Calculated properties

Q: What does SCAN+rVV10 give for trigonal MoTa₂W₃ (space group P-3m1, No. 164)?
A: The mean density of states in a window of roughly ±0.2 eV centred on E_F is 0.421 states/eV per atom.